DFT results

- La2YC3O9F3 (#38): r2SCAN (remark: doubtful) mh* (harmonic average over directions) 2.500 mₑ
- AuLiCuPSe4 (I-4): r2SCAN (remark: doubtful) mh* (harmonic average over directions) 0.874 mₑ
- YAuO2 (#166): r2SCAN+D3(BJ)-ATM (remark: doubtful) mh* (harmonic average over directions) 0.573 mₑ
- LuAuSSe (R-3m): LDA mh* (harmonic average over directions) 0.793 mₑ
- Mg2Zn2S3Te (R3m): PBEsol (remark: doubtful: the gap is so narrow that the bands may be inverted) mh* (harmonic average over directions) 0.348 mₑ
- CuInSiSe4 (#82): AM05 mh* (harmonic average over directions) 0.355 mₑ
- KNa4CuO2Se (P4/mmm): WC (remark: doubtful) mh* (harmonic average over directions) 2.097 mₑ
- Ba2MgS3 (#164): mBEEF mh* (harmonic average over directions) 0.666 mₑ
- BaAlSiN3 (#4): vdW-DF-cx mh* (harmonic average over directions) 0.948 mₑ
- Zn5S4Te (I-4m2): TM (remark: doubtful: the cell isn't fully relaxed) mh* (harmonic average over directions) 0.478 mₑ
- SrAl2Te4 (#66): LDA (remark: doubtful) mh* (harmonic average over directions) 0.512 mₑ
- LaHf2NbO8 (#82): PBEsol (remark: doubtful) mh* (harmonic average over directions) 2.215 mₑ
- RbVBr6 (C2/m): vdW-DF-cx (remark: doubtful: the gap is so narrow that the bands may be inverted) mh* (harmonic average over directions) 0.721 mₑ
- NaTlCdS2 (#12): HLE16 mh* (harmonic average over directions) 0.725 mₑ
- Cs2KCo3Se6 (#12): PBEsol (remark: doubtful) mh* (harmonic average over directions) 1.661 mₑ
- rock-salt sodium bromide, +2% [110] uniaxial strain, lateral dimensions fixed: LDA+SOC mh* (harmonic average over directions) 0.950 mₑ
- Zn4SeS3F4 (#1): PBEsol (remark: doubtful) mh* (harmonic average over directions) 4.121 mₑ
- NaLiTe (#129): PBEsol (remark: doubtful) mh* (harmonic average over directions) 0.457 mₑ
- Mg2Zn3S4Se (#160): TASK mh* (harmonic average over directions) 0.500 mₑ
- Cd2PbO4 (#12): r2SCAN mh* (harmonic average over directions) 1.350 mₑ
- BaZn2O3 (Immm): r2SCAN mh* (harmonic average over directions) 0.940 mₑ
- Li2Ba2BiAs (#187): PBEsol+D3(BJ) mh* (harmonic average over directions) 0.183 mₑ
- Ag2NaLiZn2Se4 (#21): r2SCAN mh* (harmonic average over directions) 0.769 mₑ
- ordered Hg0.25Zn0.75Te (#25): r2SCAN mh* (harmonic average over directions) 0.198 mₑ
- Cd2Si2P3Sb (#5): LDA mh* (harmonic average over directions) 0.188 mₑ
- KY2FeO6 (#148): PBEsol (remark: doubtful) mh* (harmonic average over directions) 6.200 mₑ
- GaAl3P3N (#25): optB88-vdW mh* (harmonic average over directions) 0.328 mₑ
- CdI2Cl (#5): PBEsol (remark: doubtful) mh* (harmonic average over directions) 0.821 mₑ
- Tl2PtBr2Cl4 (#139): PBEsol mh* (harmonic average over directions) 1.008 mₑ, maximum zone-centre phonon frequency ω_max of the modelled cell 336.2 cm-1
- Mg2Ge2P3N (#5): r2SCAN (remark: doubtful) mh* (harmonic average over directions) 0.939 mₑ
- HgBe4Se2Te3 (R3m): mBEEF mh* (harmonic average over directions) 0.335 mₑ
- ordered ZnS0.8Se0.2 (#160): PBEsol+D3 mh* (harmonic average over directions) 0.399 mₑ